Simulation summary

optB88-vdW run on La₃Ir₂ in R-3, no. 148, hafnium-for-lanthanum substitution (14-fold site), 1 out of 18 finished: electronic density of states near the Fermi level (within about 0.4 eV) = 0.822 states/eV per atom
vdW-DF run on ScMnPt₂ in P4/mmm, no. 123 finished: electronic density of states near the Fermi level (within about 0.4 eV) = 0.497 states/eV per atom, spin polarization near the Fermi level = -79.33 %, largest atomic spin magnetic moment = 3.762 μ_B
hybrid DFT (HSE06) run on SrRu₂SiP in I4mm, no. 107 finished: electronic density of states near the Fermi level (within about 0.4 eV) = 0.351 states/eV per atom
AM05 run on V6CrGe in Pm-3 finished: electronic density of states near the Fermi level (within about 0.4 eV) = 0.963 states/eV per atom
DFT-PBEsol run on Zr6FeGaSn in P-6 (remark: doubtful: the average over energy may be far from the value at the Fermi level itself, and can even change the other way) finished: electronic density of states near the Fermi level (within about 0.4 eV) = 1.023 states/eV per atom
r2SCAN+SOC run on Mg2Y3Au3Zn in Cm, neutral Au vacancy (next to 2 Mg, 6 Y and 1 Zn), 27-atom cell finished: electronic density of states near the Fermi level (within about 0.4 eV) = 0.659 states/eV per atom
DFT-PBEsol run on CrIn2Se2S2 in Imma finished: electronic density of states near the Fermi level (within about 0.4 eV) = 0.343 states/eV per atom, spin polarization near the Fermi level = -8.46 %, largest atomic spin magnetic moment = 2.824 μ_B, energy of mixing ΔE_mix (reference states: CrIn₂Se₄ and CrIn₂S₄, both in space group Imma) = -0.800 meV atom⁻¹
DFT (r2SCAN) run on SrZn3Ga2 in P6/mmm, neutral Ga vacancy, 36-atom cell finished: electronic density of states near the Fermi level (within about 0.4 eV) = 0.304 states/eV per atom
DFT-PBEsol run on PdCr₂Te₄ in I4₁/amd, no. 141, lead-for-chromium substitution, 1 out of 8 finished: electronic density of states near the Fermi level (within about 0.4 eV) = 0.510 states/eV per atom, spin polarization near the Fermi level = 18.20 %, total spin magnetic moment of the cell = 17.03 μ_B, largest atomic spin magnetic moment = 2.838 μ_B
hybrid DFT (HSE06) run on ZrRh₅Si in P4/mmm, no. 123, iron-for-rhodium substitution (11-fold site), 1 out of 20 finished: electronic density of states near the Fermi level (within about 0.4 eV) = 0.506 states/eV per atom, spin polarization near the Fermi level = -0.49 %, total spin magnetic moment of the cell = 3.287 μ_B, largest atomic spin magnetic moment = 3.542 μ_B
DFT-PBEsol run on MgHf₄S₈ in C2/m, no. 12 finished: electronic density of states near the Fermi level (within about 0.4 eV) = 0.321 states/eV per atom
r2SCAN+SOC run on TiO in P-62m, no. 189, silver-for-titanium substitution (3-fold site), 1 out of 18 finished: electronic density of states near the Fermi level (within about 0.4 eV) = 0.265 states/eV per atom